Calculated properties

Within EAM (force field), Zr3PtNiCuAl3 (space group P-6, hexagonal) (remark: without LO-TO splitting) is found to have a top zone-centre optical mode of 322 cm⁻¹.